Computed values

rev-vdW-DF2//r2SCAN+rVV10 predicts that the reaction C2H5O* + H2 → EtOH + H* at a full inhibitor layer of ethanol (bound by EtOH → C2H5O* + ½ H2; 5.7 per nm²) on bare Ru(0001) (1.57 nm² cell) (remark: r2SCAN+rVV10 missed its lab check on layers' densities and losses) has an energy of the adsorbed products relative to the separated reactants of -0.62 eV, an E(separated products) − E(separated reactants) of -0.05 eV and an E_des of the gaseous product of 0.56 eV.
optB88-vdW//rev-vdW-DF2 predicts that the step in which adsorbed CH₂C(O)CHC and adsorbed O react to give adsorbed CHC(O)CHC and adsorbed OH on Mo(110) (remark: not checked against measurements) has a reaction energy with each species adsorbed separately of 1.17 eV.
optB88-vdW//rev-vdW-DF2 gives the step in which adsorbed CH₃NCH₂ and adsorbed O react to give adsorbed CH₃NCH and adsorbed OH on W(110) (remark: not checked against measurements) a reaction energy with each species adsorbed separately of 0.63 eV.
HSE06-D3(BJ)//r2SCAN+rVV10 predicts that the reaction OH* + Si(OH)(OtBu)3 → C12H27O4Si* + H2O (Si(OH)(OtBu)3 = tris(tert-butoxy)(hydroxy)silane) on SiOCH model surface of methylated a-SiO₂ (2.8 Si-CH₃/nm², 1.4 OH/nm²) (surface cell area 1.45 nm²) (remark: not checked against measurements; one patch of a glass that a learned potential made; the slab may have a lower form) has an energy of the adsorbed products relative to the separated reactants of -0.99 eV, an E(separated products) − E(separated reactants) of -0.74 eV, an annealed-surface reaction energy, separated reactants to separated products of -0.87 eV and an E_des of the gaseous product of 0.26 eV.
rev-vdW-DF2 gives the elementary step CH₂N* + * → CH₂* + N* on Ir(111) (remark: not checked against measurements) a reaction energy with each species adsorbed separately of 0.13 eV.
rev-vdW-DF2 gives the step in which adsorbed RhH(PF₃)₄ and adsorbed H react to give adsorbed Rh(PF₃)₄ and adsorbed H₂ on Rh(111) (remark: this method puts whole depositions too far uphill; an adsorbed state has a lower form, perhaps behind a barrier) a reaction energy with each species adsorbed separately of -0.63 eV.